First-principles data

Ti8V3CrIr4 (Pm-3m) was studied in LAK (remark: doubtful), where its energy of mixing from Ti2CrIr and Ti2VIr in the Fm-3m structure equals 3.125 meV/atom.